r2SCAN+rVV10 predicts that RbB$_{18}$N$_{21}$ (space group No. 6) has a V/N of 10 Å³/atom.
a fit to the RPA's screening (on r2SCAN's bands) gives BiAgO$_{2}$ (space group No. 11) an inverse range of the dielectric screening of 1.29 Å⁻¹.
r2SCAN+rVV10 gives InGePS (space group P63mc) a V/N of 24 Å³/atom.
G0W0 with the Bethe-Salpeter equation (from r2SCAN) gives AlNaK$_{2}$H$_{2}$F$_{4}$ (space group No. 139) (remark: estimated for the indirect exciton, with the direct one at 8.63 eV) a calculated optical bandgap at the G0W0/BSE level of 8.44 eV.
phonons at Γ and the response to a field (r2SCAN+rVV10) predicts that InBiGe$_{2}$Te$_{6}$ (space group No. 146) (temperature: 900, bands: hse06, carriers: electrons, doping: 19) has an ε$_{static}$ as supplied to AMSET of 22.9 and an effective polar optical phonon energy of 15 meV.
Boltzmann equation in the hybrid HSE06 gives MnPdPt2O6 (space group P2/m) (remark: without scattering by spins) a κ$_{ph}$ anisotropy ratio (max/min, 300 K, HSE06-BTE) of 1.55, a κ$_{L}$ along the lowest-κ direction at 300 K (HSE06, BTE) of 22.09 W m⁻¹ K⁻¹ and a HSE06 lattice thermal conductivity κ$_{lat}$ at 300 K, averaged over x, y and z of 27.9 W m⁻¹ K⁻¹.
r2SCAN+rVV10 gives the TaKSe$_{2}$(10$\bar{1}$0) surface (space group No. 194) a surface formation energy of 0.7 J/m^2.
r2SCAN+rVV10 predicts that Ti$_{3}$Ca$_{2}$O$_{8}$ (space group No. 166) has a theoretical density of 3.67 g/cm^3, a ΔE vs. competing phases of 63 meV/atom and an E$_{coh}$ of 6.65 eV per atom.
G0W0 from r2SCAN predicts that CdGeAs$_{2}$ (cadmium germanium arsenide) (space group No. 33) (start: r²SCAN, carriers: holes) has a m$_{h}$* (G0W0, lightest direction) of 0.12 m0, a m$_{h}$* (G0W0, heaviest direction) of 0.86 m0, an assured valence-band density of states effective mass in the G0W0 approximation of 0.31 m0, a p-type Fermi surface complexity factor N$_{v}$*K* from G0W0 of 1.2 and an assured hole Fermi-surface complexity factor N$_{v}$*K* at the G₀W₀ level of 1.2.
r2SCAN gives Tl2Au4S3 (space group Pmmn) a bulk modulus B of 27 GPa.
Meep, on r2SCAN with the gap of HSE06 gives ScYLiNaSeS$_{3}$ (space group No. 160) an extinction ratio of the wire-grid polarizer at 193 nm of 53.3 dB and a transmittance of the wire-grid polarizer at 193 nm of 28 %.
HSE06 gives LiRuAlH6 (space group R3) a formation energy per atom of -0.3 eV per atom.